Calculated properties

We ran HSE on Al substituting for Si (site 5 of 5) in Sn3Si5C6Ge2 in P1 (1 in 10) and found that its average DOS within approximately ±0.4 eV of the Fermi level is 0.027 states/eV per atom.
When Hf on the Sc site in Sc2NbPt9 in P4/mmm (1 in 4) is calculated with PBEsol+SOC, the average DOS within approximately ±0.4 eV of the Fermi level is 0.327 states/eV per atom.
We ran LDA on Mg2CdHf3N6 in P31m (remark: doubtful: it includes the strain energy of another functional's geometry) and found that its enthalpy of mixing ΔH_mix from the P3m1 end members MgHfN2 and CdHfN2 is -5.233 meV/atom.
When BaCaO2 in P4/mmm is calculated with LDA, the polycrystalline shear modulus in the Voigt-Reuss-Hill approximation is 51.90 GPa, the VRH Young's modulus is 132.5 GPa, the enthalpy of mixing ΔH_mix from the Fm-3m end members BaO and CaO is 210.6 meV/atom, the Poisson's ratio from the Hill-averaged bulk and shear moduli is 0.277, the longitudinal sound velocity vl (polycrystalline) is 5.745 km s⁻¹ and the polycrystalline shear wave velocity is 3.193 km s⁻¹.
We ran r²SCAN on Na on the Zr site (next to 12 Al, 3 Y and 1 Zr) in YZr3Al8 in P3m1 (1 in 9) and found that its substitutional energy is 1.50 eV.
We ran GGA-PBEsol on CaSnSe2 in P4/mmm and found that its V/N is 26.0 Å^3/atom.
We ran GGA-PBEsol on a (11-20) slab of LiSn3BiTe5 in R3m (6.6 Å film) and found that its E_vac − E_VBM is 4.62 eV.
When the neutral O vacancy (site 3 of 3) in KTaO3 in Cmmm (30-atom cell, from the pure elements) is calculated with MACE-MPA-0+D3(BJ) (machine-learned potential), the energy of formation is 5.99 eV.